Calculated properties

Compound & Symmetry & System & Theory & Remark & Result \\
\hline
Zn4SiGe3N8 & P1 & -1.2% uniaxial strain along [010] & r2SCAN+D3(BJ) & - & average electron effective mass 0.24 m_e \\
RbK2Mn2F7 & I4/mmm & +1.5% biaxial strain in the (001) plane, other dimensions held & vdW-DF & not the ground state & net spin moment 0.8 μB per atom \\
Ta2O5 & Cmmm & +1% biaxial strain in the (100) plane & GGA-PBEsol & - & E_strain 4.056 meV atom⁻¹; mean in-plane stress (negative in compression) 4.875 GPa \\
Pb2SrZr3O9 & P4/mmm & - & HSE06 hybrid DFT & - & calculated bandgap energy 3.9 eV \\
Cd6S3SeTe2 & P3m1 & - & PW91 & - & cell volume per atom 29 Å^3/atom \\
Sr2OS & R-3m & - & HSE06@PBE & - & calculated minimum direct band gap 4.042 eV \\
A15 Ta3Sn & - & +2.4% biaxial strain in the (001) plane, other dimensions held & MACE-MPA-0 (machine-learned potential) & - & E_strain 25.74 meV atom⁻¹; mean in-plane stress (negative in compression) 8.662 GPa \\
Ta4WC5 & R-3m & +0.75% biaxial strain in the (0001) plane & GGA-PBE & - & density of states N(E) averaged over approximately EF ± 0.2 eV 0.355 states/eV per atom; E_strain 2.126 meV atom⁻¹; mean in-plane stress (negative in compression) 4.321 GPa \\